r²SCAN gives triclinic SnMgS3 [P1, #1] a mean atomic volume of 22 Å^3/atom. LDA gives monoclinic AlGa4AsSb4 [Cm, #8] (remark: doubtful: the gap is so narrow that the bands may be inverted) an electron effective mass of 0.02 m_e. vdW-DF predicts that Mo3VS8 [Imm2] (+1.5% shear strain between [100] and [001]) has a density of states within about 0.4 eV of the Fermi energy of 0.243 states/eV per atom. LDA gives tetragonal Al6MoTi [P4/mmm, #123] (under uniaxial strain of +1% in the [001] direction) a density of states at the Fermi energy of 0.380 states/eV per atom and a uniaxial stress (tension positive) of 2.524 GPa. SevenNet-l3i5 (machine-learned potential) predicts that wurtzite CuCl [P63mc, #186] (biaxial ε∥ = +1%, (0001) plane) has a softest optical mode frequency at q = 0 (negative if unstable) of 31.03 cm-1. PBEsol gives orthorhombic Ti2N2O [Cmc21, #36] (biaxial ε∥ = +0.75%, (010) plane) a strain-induced change in total energy of 0.801 meV per atom and an average in-plane stress (tensile positive) of 1.139 GPa. PBE gives stannite SnMnCu2S4 (remark: doubtful: it includes the strain energy of another functional's geometry) a ΔHf of -0.4 eV/atom. B3LYP gives monoclinic V2BiLiO7 [C2, #5] a computed electronic band gap of 3.9 eV. rVV10 predicts that orthorhombic AlB2N3 [Amm2, #38] has a computed smallest direct gap of 2.412 eV. SevenNet-0 (machine-learned potential) gives ZnHgSeTe [P3m1] an elastic modulus C44 of 11.43 GPa, a ν_VRH of 0.369, a longitudinal acoustic velocity (polycrystalline average) of 3.015 km/s, a polycrystalline transverse sound velocity of 1.375 km/s and a Debye temperature ΘD from the average sound velocity of 148.1 K. PW91 gives a 2D slab of InSbSeTe2 (in-plane εxx = εyy = +3%) a directional harmonic mean hole mass ⟨1/mh*⟩⁻¹ of 0.938 m_e. rigid-ion Morse (force field) gives cubic TiSrO3 (+3% (001) biaxial strain, out-of-plane dimension fixed) a strain-induced change in total energy of 23.23 meV per atom and an average in-plane stress (tensile positive) of 9.464 GPa. PBEsol gives cubic Si4GeC3 [P-43m, #215] a unit cell dimension a of 4.654 Å, a ρ_calc of 3.640 g cm⁻³ and a mean distance to the closest neighbouring atom of 1.991 Å. PBE predicts that rhombohedral NiS [R-3m, #166] has a ρ_calc of 5.659 g cm⁻³, a mean distance to the closest neighbouring atom of 2.370 Å, a unit cell dimension a of 3.350 Å, a c lattice constant of 8.221 Å and a ⟨dNN⟩ (Ni site, 6-fold coordination) of 2.370 Å. As measured, NiS (millerite, R3m) has a density of 5.374 g/cm³ (from unit cell). WC gives tetragonal NbTiSi4 [I4/mmm, #139] (with the lattice vectors of ScNbSi4) a density of states within about 0.2 eV of the Fermi energy of 0.757 states/eV per atom. MACE-MPA-0 (machine-learned potential) predicts that monoclinic Al4Te2SeS [Pm, #6] has a ΔHf of -0.5 eV/atom.